{"formula": "Lu(OH)Se", "sg": "P21/m", "xc": "r2SCAN", "nearest neighbours (O–H) [Å]": 0.97, "nearest neighbours (Lu–O) [Å]": 2.30, "nearest neighbours (H–Se) [Å]": 2.74}
{"formula": "Hf-Ni-Al compound HfNiAl₅", "sg": "P4/mmm", "xc": "r2SCAN", "nearest neighbours (Ni–Al) [Å]": 2.44, "nearest neighbours (Al–Al) [Å]": 2.63, "nearest neighbours (Hf–Al) [Å]": 2.86}
{"formula": "SrCaCuSe3", "sg": "Cmcm", "xc": "r²SCAN+rVV10", "nearest neighbours (Cu–Se) [Å]": 2.43, "nearest neighbours (Ca–Se) [Å]": 2.87, "nearest neighbours (Sr–Se) [Å]": 3.13}
{"formula": "potassium barium protactinium oxide (K₃Ba₂PaO₆)", "sg": "C2/m", "xc": "r2SCAN", "nearest neighbours (Pa–O) [Å]": 2.21, "nearest neighbours (Ba–O) [Å]": 2.69, "nearest neighbours (K–O) [Å]": 2.74}